DFT results

r2SCAN run on crystalline InGaZnO₄ (R3m) at a substitutional Ta doping level of 3.1×10²¹/cm³ (Zn-site fraction 25%), crystal with Ga and Zn in separate layers, periodic array of neutral dopants, at the undoped r2SCAN lattice, a competing form, site symmetry 3m (remark: not checked against measurements) finished: energy relative to the preferred form with site symmetry m = 0.06 eV, mean bond distance between the tantalum atom and its first neighbours = 2.055 Å, distance from Ta to its closest neighboring atom = 1.993 Å, longest bond distance from Ta to its first coordination shell = 2.227 Å, Ta off-center displacement = 0.11 Å, supercell magnetic moment per dopant atom = 1.75 μB